Computed values

## ZnEt2 adsorbed on hydroxylated wurtzite ZnO(10-10), with 3.0 terminal OH, 3.0 bridging OH and 3.0 H2O per nm², coverage 0.75 per nm², intact
r2SCAN+rVV10 results
remark: not checked against measurements
electronic adsorption energy ΔE_ads, exothermic negative: -0.85 eV

## alpha-Al2O3 (R-3c), Fe on Al's site, in its lowest form at each charge
HSE results
remark: the supercell may bias an open shell's anisotropy; not checked against measurements
ε(+1/0) − E_VBM at ΔV/V = -1.5% (hydrostatic): 1.250 eV
ε(+1/0) − E_VBM at ΔV/V = +1.5% (hydrostatic): 1.071 eV
CTL (+1/0) referenced to the valence band edge, -2% in-plane biaxial strain on (001): 1.324 eV
CTL (+1/0) referenced to the valence band edge, +2% in-plane biaxial strain on (001): 0.802 eV
thermodynamic transition level (+1/0) relative to the valence band maximum, uniaxial stress along [100] giving -1% strain, energetically preferred orientation: 1.198 eV
thermodynamic transition level (+1/0) relative to the valence band maximum, uniaxial stress along [100] giving +1% strain, energetically preferred orientation: 1.102 eV

## clean Ru(0001), Ru atom (in C10H9Ru; bonded to 10 C) of the adsorbed product of the step RuCp2 → C10H9Ru* + H* (RuCp2 dissociates at a C-H bond of a ring), adsorption density 0.99 nm⁻²
PBEsol ΔSCF on r2SCAN+rVV10 geometries results
remark: not checked against measurements; the product may have lower forms; less sure for a transition metal in a compound
core-level Ru 3d5/2 binding-energy shift (relative to Ru bonded to 10 C in gaseous RuCp2, after adding the adsorbate-free surface's work function): -0.44 eV

## bond-breaking step that turns adsorbed CH3CN into adsorbed CH2CN plus hydrogen adatom on Ni/Si-terminated NiSi(111)
harmonic transition-state theory on rev-vdW-DF2 results
remark: this method missed its lab check on barriers
log10(k1/s⁻¹), forward step, T = 200 °C: 2.6
log10(k1/s⁻¹), forward step, T = 300 °C: 4.4
log10(k1/s⁻¹), forward step, T = 400 °C: 5.7
log10 of the reverse rate constant in s⁻¹ at 300 °C, per site at unit coverages: 2.9
log10 of the fraction of gas-phase collisions with the surface that lead to reaction at 300 °C: 0.0

## clean Ir(111), surface Ir atom (bonded to 9 Ir, and to Cl and Mo of the adsorbate; 0.1 Å above the adsorbate-free surface's top heavy atom) beside reacted MoOCl4 (split into Cl3MoO (on Ir) and Cl (on Ir)), adsorption density 0.98 nm⁻²
r2SCAN ΔSCF on r2SCAN+rVV10 geometries results
remark: its lab check passed, but had no case like this; other products may be lower
Ir 4f7/2 binding energy (referenced to the Fermi level, calibrated to one measured line): 60.55 eV
Ir 4f7/2 chemical shift referenced to the substrate's own Ir 4f7/2 line: -0.26 eV
ΔBE_initial(Ir 4f7/2) vs. substrate peak: -0.27 eV
final-state (screening) contribution to the Ir 4f7/2 binding energy shift from the substrate line: 0.01 eV

## adlayer of C2H5 on Al-terminated γ-TiAl(110), periodic surface cell of 1.37 square nanometres
rev-vdW-DF2 results
remark: the surface itself rearranges
Φ(θ = 2.2 nm⁻²): 4.13 eV
average QTAIM (Bader) charge per adsorbate at 2.2 nm⁻²: -0.80 e
Φ(θ = 2.9 nm⁻²): 4.21 eV
average QTAIM (Bader) charge per adsorbate at 2.9 nm⁻²: -0.77 e
Φ(θ = 3.7 nm⁻²): 4.27 eV
average QTAIM (Bader) charge per adsorbate at 3.7 nm⁻²: -0.76 e

## bare Mo(110), Al atom (in CH3Al; bonded to C, and to 4 Mo of the surface) of reacted AlHMe2 (split into CH3Al (on Mo), H (on Mo) and CH3 (on Mo)), coverage 0.89 per nm²
RPBE ΔSCF on r2SCAN+rVV10 geometries results
remark: its lab check passed, but had no case like this; its calibration, in a metal, may not carry over; other products may be lower
Al 2p3/2 binding energy (referenced to the Fermi level, calibrated to one measured line): 71.96 eV

## amorphous 5:1:6 indium-gallium-zinc oxide, O atom (neighbours Ga at 1.88 Å (which has 4 O), Zn at 1.95 Å (3 O), Zn at 2.10 Å (5 O), In at 2.14 Å (5 O); 2.62 Å from the defect) at an O vacancy (charge +1; the missing O was bonded to 1 In, 1 Ga and 2 Zn; nearest metals Zn at 1.8 Å, Zn at 1.8 Å, In at 2.6 Å, Ga at 2.9 Å and Zn at 3.5 Å)
LAK on r2SCAN geometries results
remark: not checked against measurements; a learned potential made the glass; it may ionize in a larger cell; this form is never the stable one in HSE06
¹⁷O Fermi contact term: -56.3 MHz
¹⁷O hyperfine tensor eigenvalue closest to zero: -49.0 MHz
principal ¹⁷O HFCC (middle in magnitude): -49.1 MHz
principal value of A(¹⁷O) with the largest magnitude: -70.7 MHz

## conversion of [Mn(H2O)6]²⁺ to [Mn(C2H7NO)(H2O)4]²⁺ in water with uptake of one C2H7NO and loss of 2 H2O, ligand, in any protonation state: ethanolamine
LC-ωPBE-D3(BJ)/SMD//B3LYP-D4 with no outer waters results
remark: the same calculation in ωB97M-V/SMD missed its lab check; the method's mean absolute error on like measurements is 8.8 log units
log10 K_assoc at T = 25 °C: 6.0

## gas-phase reaction TiF4(thf) → TiF4 + THF, thf: tetrahydrofuran
a collision-limit estimate on PBE0-D3(BJ) results
remark: not checked against measurements
upper-bound log10 k(p→∞) at 200 °C, with k in s⁻¹: 11.1
upper-bound log10 k(p→∞) at 300 °C, with k in s⁻¹: 12.3
upper-bound log10 k(p→∞) at 400 °C, with k in s⁻¹: 13.1

## TiRuP (P-62m), r2SCAN structure
HSE06 + Boltzmann transport with a constant mean free path results
remark: the same calculation in r2SCAN missed its lab check; so anisotropic that a polycrystal's value can lie far from the mean
apparent charge-carrier density from the modulus of the mean Hall constant at 295 K: 1.13 ×10²² cm⁻³
295 K Hall mobility per nm of MFP: 2.71 cm²/(V s)

## amorphous 3:1:2 indium-gallium-zinc oxide, O atom (bonded to 2 In and 1 Ga; 2.78 Å from the defect) at an O vacancy (charge +2; the missing O was bonded to 4 In; nearest metals In at 2.0 Å, In at 2.3 Å, In at 2.4 Å, In at 2.4 Å and Ga at 3.3 Å)
LAK on r2SCAN geometries results
remark: such values missed their lab check; a learned potential made the glass; includes a lasting rearrangement of the glass
C_Q(¹⁷O): 4.81 MHz

## hydroxylated monoclinic HfO2(-111) surface (2.3 terminal OH/nm², 2.3 bridging OH/nm²), surface Hf atom (bonded to 6 O, and to N of the adsorbate; 1.8 Å below the adsorbate-free surface's top heavy atom; one of 2 alike) beside the adsorbed product of the step O-Hf(C5H5)(NMe2)2* + O3 → O-Hf(NMe2)2(C5H5O3)* (earlier: HfCp(NMe2)3 binds at O-H and loses NMe2 as HNMe2), adsorption density 0.76 nm⁻²
PBEsol ΔSCF on r2SCAN+rVV10 geometries results
remark: its lab check passed, but had no case like this; its calibration, in a metal, may not carry over; the product may have lower forms; less sure for a transition metal in a compound
Hf 4f7/2 core-level binding energy (CLBE, from the surface's pre-adsorption vacuum level, aligned to one measured peak): 20.93 eV

## Ru/o-Hf0.5Zr0.5O2/Ru stack in short circuit ((111)-oriented Pca2_1 film, (0001)-oriented metal), 6 cation planes thick, ordered alloy, hcp Ru strained to fit the film, abrupt single-domain model, polarization counted from cubic fluorite, with La in place of all the outermost cations and 1/2 O removed for each outermost cation at its top interface, at the top electrode
PBEsol with a finer k-mesh on r2SCAN+rVV10 geometries results
remark: the same calculation in r2SCAN+rVV10 missed its lab check; includes any change in the interface's bonding
n-type SBH difference between polarization states (away from minus toward the electrode): 0.24 eV

## reaction Al(hfac)(CH3)2* → Al(CH3)2* + hfac* on Rh(111), hfac: hexafluoroacetylacetonate
RPBE//rev-vdW-DF2 results
remark: a bond is so stretched that an adsorbate may be little more than its pieces; DFT didn't follow the whole path; the reactant is unbound in this method, so this means little
activation energy from the adsorbed reactant: 0.86 eV

## gas-phase ion-pair formation e⁻ + SiMe3(NCO) → SiMe2(NCO)⁺ + CH3⁻ + e⁻
r2SCAN-D4//ωB97X-D3(BJ) results
remark: not checked against measurements
thermochemical onset at 0 K: 10.39 eV

## dissociative electron ionisation of an isolated IrO2I molecule giving neutral IrO2, I⁺ and 2 outgoing electrons
r2SCAN-D4//ωB97X-D3(BJ) results
remark: not checked against measurements; includes a large, rough spin-orbit shift
thermochemical onset at 0 K: 13.24 eV

## BPSG with an atomic ratio B:P:Si = 3:2:14 (modeled as Si28B6P4O75), one CH4 molecule, static geometry at the minimum-energy site of one simulation cell, centre 2.88 Å from the closest atom of the guest-free glass, closest contact H···O = 2.61 Å
r2SCAN+rVV10 results
remark: the glass is a bond-switching model
net molecular charge (Bader): 0.00 e
maximum intramolecular bond length d_max: 1.092 Å
max. glass-atom displacement: 1.02 Å
deformation energy of the glass: 0.07 eV
locked-in strain energy following removal of the guest species: 0.04 eV

## amorphous Hf2Si2O5N2, reaction Hf-O + HF → Hf-F + H-O of one molecule with one Hf-O bond, at one 2.04 Å bond picked for a low transition state, with the attacked Hf bonded to 2 N and 3 O, and the leaving O to 3 Hf at angles of 100° and 143° to the bond
rev-vdW-DF2 on r2SCAN+rVV10 geometries results
remark: not checked against measurements; a learned potential made the glass; the search is unsure in glasses with a metal
reactant complex energy with respect to the isolated molecule and the empty glass: -0.79 eV

## Nb segregant at the coincidence interface between Cu(111) and β-Si3N4(0001), site of lowest segregation energy, one solute atom per 0.50 nm², near-coincidence match of 9:1 surface cells, in-plane rotation 0°, misfit accommodated by straining Si3N4 -0.3% and -0.3%
r²SCAN results
remark: an idealized interface, with no sites tried inside the Si3N4
d_min(Nb-N) at the Nb solute: 2.01 Å
d_min(Nb-Cu) at the Nb solute: 2.53 Å
d_min(Nb-Si) at the Nb solute: 2.62 Å
Bader partial charge of the Nb impurity atom: 1.30 e
magnetic moment of the Nb solute (Hirshfeld): 0.00 μB
niobium solute atomic volume from Voronoi analysis: 13.2 Å³

## the gas-phase reaction Mg(vinyl)Cl → MgCl + vinyl
a collision-limit estimate on PBE0-D3(BJ) results
remark: not checked against measurements
upper-bound log10 k(p→∞) at 200 °C, with k in s⁻¹: -13.2
upper-bound log10 k(p→∞) at 300 °C, with k in s⁻¹: -7.8
upper-bound log10 k(p→∞) at 400 °C, with k in s⁻¹: -4.0

## gaseous OsS2, name: osmium disulfide
ωB97X-D3(BJ) results
harmonic frequency ω_1 (of 3 modes, lowest first): 144 cm^-1
harmonic frequency ω_2 (of 3 modes, lowest first): 581 cm^-1
harmonic frequency ω_3 (of 3 modes, lowest first): 600 cm^-1

## wurtzite Al0.67Sc0.33N(0001) film sandwiched between Co-terminated CoAl(001) electrodes under short-circuit conditions, 8 cation layers thick, ordered alloy with zigzag minority-cation chains, CsCl-type CoAl strained to match the film, abrupt interfaces, single domain
PBEsol with a finer k-mesh on r2SCAN+rVV10 geometries results
remark: the same calculation in r2SCAN+rVV10 missed its lab check; sensitive to spin; includes any change in the interface's bonding
n-type SBH difference between polarization states (away from minus toward the electrode): 1.03 eV

## N2 on Si(111) terminated by one H atom per surface Si atom, undissociated, 0.87 molecules/nm²
RPBE-D3//r2SCAN+rVV10 results
remark: not checked against measurements
electronic adsorption energy ΔE_ads, exothermic negative: -0.08 eV